DFT results

the aqueous oxidation of the Si-B bond of SiH2(OH)-BH3⁻ (a cluster model of boron-doped silicon) by H2SO5, 3 further explicit waters, etchant at 1 mol/L, its parts already together, multistep oxidation by ωB97M-V/SMD//B3LYP-D4 (remark: this method missed its lab check; probably too high, as this functional overestimates saddles with a long O-O bond) -> electronic energy of the fourth transition state relative to the separated reactants (B-O forms, Si-B breaks, O-O breaks and 2 H transfers) 23.5 kJ/mol